## reaction 2 NH2* → NH3* + NH* on Mo/N-terminated β-Mo2N(001)
optB88-vdW//rev-vdW-DF2 results
remark: not checked against measurements; the program warned about an electronic state
Δ_rE for separately adsorbed species: -0.01 eV

## pseudomorphic Co overlayer on Au(111)
r2SCAN+rVV10 results
remark: this method missed its lab check on wetting; the reference is hcp Co, though this method puts fcc lower
film growth energy per atom for ML 1 with unstrained bulk metal as the reference (negative sign = wetting): 1.07 eV
energy per atom to add ML 2, referenced to strain-free bulk metal: 0.18 eV
energy per atom to add ML 3, referenced to strain-free bulk metal: 0.41 eV
areal energy cost of depositing the first monolayer from the bulk metal (negative if favorable): 2.35 J/m²

## ScAl₃ in Pm3̄m, off-center Ni on the Sc site
PBEsol + defect scattering theory results
remark: not checked against measurements
specific residual resistivity (dilute limit): 19.8 μΩ cm per at.%

## isolated neutral Ar–I diatomic system, lowest unrestricted SCF solution located
scalar-relativistic ωB97M-V results
remark: unlike r2SCAN's
net number of unpaired electrons at 0.25 Å: 3

## clean Si(001)-(2×1) surface, band of the bend of SiH bonded to three Si (2 modes per cell) at the reacting site after the step H2O(g) → OH* + H* (at the two atoms of one dimer (bare Si and bare Si)), cell area 2.4 nm²
rev-vdW-DF2 results
remark: the product may have lower forms
intensity-weighted centroid of the harmonic frequencies: 592 cm^-1

## polar orthorhombic Hf₀.₅Zr₀.₅O₂ (space group Pca2_1) with 6.25% of the cations replaced by Lu and 6.25% by Ta, fully relaxed, one Hf₁₄Zr₁₄Lu₂Ta₂O₆₄ special quasirandom structure (SQS), single-domain, x_1 along the long axis and x_3 along P, with P referenced to fluorite
HSE06 results
remark: not checked against measurements
elastic tensor component C44: 93 GPa
elastic tensor component C55: 85 GPa
elastic tensor component C66: 126 GPa

## monoclinic HfO2 in P21/c, Al on Hf's site, charge +1, no free-carrier scattering, 1e20 defects/cm³, 300 K, relaxation-time approximation
PBEsol (partly with r2SCAN force constants) + T-matrix and Boltzmann transport results
remark: the same calculation in r2SCAN missed its lab check on dopants that give free carriers; the defect's scattering is probably a little low; the host's anharmonic force constants fit less well than usual; rough, as a distortion around the defect is nearly unstable
phonon frequency at 50% cumulative lattice thermal conductivity: 2.3 THz
MFP at the 50% point of the phonon thermal conductivity accumulation function: 21 nm

## amorphous SiO₂ surface bearing 4.1 OH groups per nm², HfCl4 adsorbed on a full inhibitor layer of bis(dimethylamino)dimethylsilane (bound by SiMe2(NMe2)2 + H* → SiC4H12N* + C2H7N; 2.1 per nm²), 1.45 nm² supercell
HSE06-D3(BJ)//r2SCAN+rVV10 results
remark: not checked against measurements; one patch of a glass that a learned potential made; the slab has a lower form
E_ads of the molecule (negative = bound): -1.06 eV

## electron-attachment-induced cleavage of vapor-phase SnF₄(OH₂) into neutral SnF₃(OH₂) and the atomic fluorine anion
r2SCAN-D4//ωB97X-D3(BJ) results
remark: not checked against measurements
E_th (thermochemical, 0 K): 1.37 eV

## reaction HfCl(OH)₂(g) + e⁻ → Hf(OH)₂⁺(g) + Cl⁻(g) + e⁻
r2SCAN-D4//ωB97X-D3(BJ) results
remark: not checked against measurements
E_th (thermochemical, 0 K): 8.19 eV

## a-InGaZnO₄ (low density, 5.24 g/cc), O atom (bonded to 1 In and 3 Zn; 2.97 Å from the defect) at an O vacancy (charge +2; the missing O was bonded to 1 In, 1 Ga and 1 Zn; nearest metals In at 2.2 Å, Zn at 2.2 Å, Ga at 2.8 Å, Zn at 3.1 Å and In at 3.5 Å)
HSE06 on r2SCAN geometries results
remark: such values missed their lab check; a learned potential made the glass; includes a lasting rearrangement of the glass
¹⁷O C_Q: 3.22 MHz

## P42/nmc-phase HfO₂ with 12.5% Y and 6.25% Si cation substitution, compensated by vacancies on 3.12% of the O sites, 0 GPa, Hf₂₆Y₄Si₂O₆₂ quasirandom supercell, single configuration
HSE06 results
remark: not checked against measurements; the tetragonal cell is distorted, and is tetragonal only on average
calculated band gap E_g (counting any defect levels): 6.04 eV